F5KRbSc in Pmmm by PBEsol → CBM effective mass 0.59 mₑ
Ag2CdSiSe4 in I-42m, -0.5% uniaxial strain along [001] by HSE06 → mean lateral strain ε_lat 0.196 %